Simulation summary

crystal  symmetry  functional  5 nm particle formation energy from slabs optimized with a machine learning potential rather than DFT [eV per atom]
monoclinic WMn4Pb4  C2/m  r2SCAN, with faces that a learned potential relaxed and DFT didn't  0.374